Calculated properties

Calculations on the reaction Mg-O-H* + SiH3(NiPr2) → Mg-O-SiH3* + HNiPr2 (next cycle's ligand exchange; following O-H* + MgCp2 → O-Mg(C5H5)* + CpH and then O-Mg(C5H5)* + H2O → O-Mg(OH)* + CpH; the grafted Mg is bonded to two O and one OH of the surface) on α-cristobalite SiO2(101) surface with 4.9 single silanol groups/nm² (in-plane supercell area of 1.63 nm²) with rev-vdW-DF2//r2SCAN+rVV10 (remark: r2SCAN+rVV10 missed its lab check on barriers; a higher saddle may lie on the way; the reference surface relaxed to a lower form; the starting fragment isn't quite the equation's; the surface rearranged as it relaxed) yield an activation barrier (from the adsorbed state) of 0.52 eV, a transition-state energy (relative to the separated reactants) of -0.54 eV and a reverse barrier (from an intermediate) of 0.19 eV.
With HSE06-D3(BJ)//r2SCAN+rVV10, we obtain for the reaction NH* → N* + H* (decomposition of an adsorbed fragment; the group's H moves to a surface Ge atom that is two bonds from its site) bridging the two atoms of one dimer (Ge and Ge) on otherwise unpassivated Ge(001)-(2×1) (A = 2.56 nm² per surface cell) (remark: r2SCAN+rVV10 missed its lab check on barriers; a state with two lone dangling bonds may have a lower, spin-polarized form; other bonds change too; the forward barrier counts from a state in which a bond has already changed; the surface rearranged as it relaxed) an activation barrier (from the start of the path) of 2.38 eV and a reverse barrier of 1.06 eV.
With r2SCAN+rVV10, we obtain for the reaction Si-H* + Sb(NMe2)3 → Si-Sb(NMe2)2* + HNMe2 (ligand exchange on a hydrogen-ended surface) on Si(100)-(2×1):H, one H per surface dimer atom (A = 1.18 nm² per surface cell) (remark: not checked against measurements) an activation barrier (from the adsorbed state) of 0.50 eV, a transition-state energy (relative to the separated reactants) of -0.11 eV and a reverse barrier (from the adsorbed products) of 0.45 eV.